low-density a-InGaZnO4 (ρ = 5.53 g/cm³), Ga atom (neighbours O at 1.85, 1.86, 1.89 and 2.10 Å; nearest metal Ga at 2.86 Å; 1.85 Å from the defect) with the most spin in its sphere at an O vacancy (charge +1; the missing O was bonded to 1 In, 1 Ga and 2 Zn; nearest metals Ga at 1.8 Å, Zn at 2.0 Å, In at 2.3 Å, Zn at 2.6 Å and Ga at 3.5 Å) by r2SCAN (remark: not checked against measurements; a learned potential made the glass; this method's Ga and In couplings were 30 to 70% too small in two measured radicals; the isotropic part lacks core polarization; this form is never the stable one in HSE06) => isotropic ⁶⁹Ga hyperfine coupling 814 MHz, principal ⁶⁹Ga hyperfine value (smallest in size) 784 MHz, principal ⁶⁹Ga hyperfine value (middle in size) 786 MHz, principal ⁶⁹Ga hyperfine value (largest in size) 872 MHz
Ga2O3 in the amorphous state, Ga atom (neighbours O at 1.87, 1.92, 1.92, 1.94 and 1.96 Å; nearest metal Ga at 2.84 Å; 4.3 Å from the defect) at interstitial H (charge 0; as a hydroxyl; nearest metals Ga at 2.1 Å, Ga at 2.4 Å, Ga at 2.6 Å, Ga at 2.9 Å and Ga at 3.4 Å) by LAK on r²SCAN geometries (remark: not checked against measurements; a learned potential made the glass; the isotropic part lacks core polarization; this form is never the stable one in HSE06) => isotropic ⁶⁹Ga hyperfine coupling 36.3 MHz, principal ⁶⁹Ga hyperfine value (smallest in size) 35.2 MHz, principal ⁶⁹Ga hyperfine value (middle in size) 36.4 MHz, principal ⁶⁹Ga hyperfine value (largest in size) 37.2 MHz